{"compound": "melt-quenched amorphous InGaZnO4 (quench rate 3 K/ps)", "system": "O atom (bonded to 2 Ga and 1 Zn; 2.80 Å from the defect) at an O vacancy (charge +2; the missing O was bonded to 2 In and 1 Ga; nearest metals In at 2.5 Å, In at 2.6 Å, Ga at 2.6 Å, Ga at 3.2 Å and Zn at 3.2 Å)", "method": "DFT-r2SCAN", "remark": "such values missed their lab check; a learned potential made the glass", "quadrupole coupling C_Q of ¹⁷O [MHz]": 5.32, "field-gradient asymmetry η": 0.87}
{"compound": "a-InGaZnO (In:Ga:Zn = 4:2:3)", "system": "O atom (bonded to 2 In, 1 Ga and 1 Zn; 2.28 Å from the defect) at an O vacancy holding one H (charge -1; as H on metal; the missing O was bonded to 2 In and 2 Zn; nearest metals Zn at 1.8 Å, Zn at 1.9 Å, In at 2.1 Å, In at 2.5 Å and Zn at 3.6 Å)", "method": "HSE06 on r²SCAN geometries", "remark": "such values missed their lab check; a learned potential made the glass; it may ionize in a larger cell; metals trap two of the electrons, and in HSE06 such forms are almost never as stable as charge +1", "quadrupole coupling C_Q of ¹⁷O [MHz]": 1.24}
{"compound": "a-InGaZnO (In:Ga:Zn = 1:1:2)", "system": "O atom (neighbours Zn at 2.05 Å (which has 4 O), In at 2.18 Å (6 O), In at 2.21 Å (5 O), In at 2.29 Å (5 O); 2.87 Å from the defect) at an O vacancy holding one H (charge +1; as H on metal; the missing O was bonded to 1 In, 1 Ga and 2 Zn; nearest metals Zn at 1.9 Å, Ga at 1.9 Å, In at 2.2 Å, Zn at 2.4 Å and In at 3.4 Å)", "method": "LAK on r²SCAN geometries", "remark": "such values missed their lab check; a learned potential made the glass", "quadrupole coupling C_Q of ¹⁷O [MHz]": -2.37, "field-gradient asymmetry η": 0.83}
{"compound": "a-InGaZnO (In:Ga:Zn = 5:1:3)", "system": "O atom (bonded to 3 In and 1 Zn at 2.07 to 2.29 Å), pristine structure from quench run 2", "method": "DFT-r2SCAN", "remark": "such values missed their lab check; a learned potential made the glass", "quadrupole coupling C_Q of ¹⁷O [MHz]": 2.55, "field-gradient asymmetry η": 0.53}
{"compound": "amorphous Ga-Zn oxide (Ga:Zn = 2:1)", "system": "O atom (bonded to 2 Ga and 1 Zn at 1.81 to 2.05 Å), defect-free, quenched sample 2", "method": "HSE06 on r²SCAN geometries", "remark": "such values missed their lab check; a learned potential made the glass", "quadrupole coupling C_Q of ¹⁷O [MHz]": -5.32}
{"compound": "amorphous In-Ga-Zn oxide (In:Ga:Zn = 1:1:4)", "system": "O atom (bonded to 4 Zn; 3.73 Å from the defect) at interstitial H (charge -1; as a hydroxyl; nearest metals Zn at 2.5 Å, Zn at 2.5 Å, Zn at 2.5 Å, Zn at 2.6 Å and Zn at 3.1 Å)", "method": "HSE06 on r²SCAN geometries", "remark": "such values missed their lab check; a learned potential made the glass; metals trap two of the electrons, and in HSE06 such forms are almost never as stable as charge +1", "quadrupole coupling C_Q of ¹⁷O [MHz]": 2.36}
{"compound": "a-InGaZnO (In:Ga:Zn = 1:3:2)", "system": "O atom (bonded to 2 In and 2 Ga at 1.86 to 2.19 Å), pristine structure from quench run 2", "method": "LAK on r²SCAN geometries", "remark": "such values missed their lab check; a learned potential made the glass", "quadrupole coupling C_Q of ¹⁷O [MHz]": -1.00}
{"compound": "amorphous indium-zinc oxide (2:1 In:Zn)", "system": "O atom (bonded to 2 In and 2 Zn at 2.01 to 2.32 Å), pristine structure from quench run 1", "method": "DFT-r2SCAN", "remark": "such values missed their lab check; a learned potential made the glass", "quadrupole coupling C_Q of ¹⁷O [MHz]": 2.63, "field-gradient asymmetry η": 0.61}
{"compound": "a-InGaZnO (In:Ga:Zn = 5:1:6)", "system": "O atom (bonded to 1 In and 3 Zn at 2.00 to 2.11 Å), pristine structure from quench run 2", "method": "LAK on r²SCAN geometries", "remark": "such values missed their lab check; a learned potential made the glass", "quadrupole coupling C_Q of ¹⁷O [MHz]": -3.19}
{"compound": "a-InGaZnO (In:Ga:Zn = 2:2:1)", "system": "O atom (bonded to 2 In and 1 Ga; 1.66 Å from the defect) at interstitial H (charge -1; as a hydroxyl; nearest metals Ga at 2.4 Å, In at 2.6 Å, In at 2.6 Å, In at 2.6 Å and In at 2.9 Å)", "method": "LAK on r²SCAN geometries", "remark": "such values missed their lab check; a learned potential made the glass; it may ionize in a larger cell; metals trap two of the electrons, and in HSE06 such forms are almost never as stable as charge +1", "quadrupole coupling C_Q of ¹⁷O [MHz]": 3.86}
{"compound": "amorphous In-Ga-Zn oxide (In:Ga:Zn = 1:2:1)", "system": "O atom (bonded to 1 In, 1 Ga and 1 Zn; to 2 Ga and 1 Zn without the defect; 2.63 Å from the defect) at interstitial H (charge -1; as H on metal; nearest metals Zn at 1.7 Å, Ga at 1.9 Å, Zn at 2.6 Å, Ga at 2.9 Å and In at 3.0 Å)", "method": "HSE06 on r²SCAN geometries", "remark": "such values missed their lab check; a learned potential made the glass; usually not the lowest form at this charge; includes a lasting rearrangement of the glass", "quadrupole coupling C_Q of ¹⁷O [MHz]": -4.14}
{"compound": "a-InGaZnO (In:Ga:Zn = 2:1:1)", "system": "O atom (bonded to 2 In, 1 Ga and 1 Zn; 3.79 Å from the defect) at an O vacancy holding two H (charge +2; as one H on metal and a hydroxyl; the missing O was bonded to 4 In; nearest metals In at 2.0 Å, In at 2.3 Å, In at 2.4 Å, In at 2.7 Å and In at 3.6 Å)", "method": "HSE06 on r²SCAN geometries", "remark": "such values missed their lab check; a learned potential made the glass", "quadrupole coupling C_Q of ¹⁷O [MHz]": 2.96}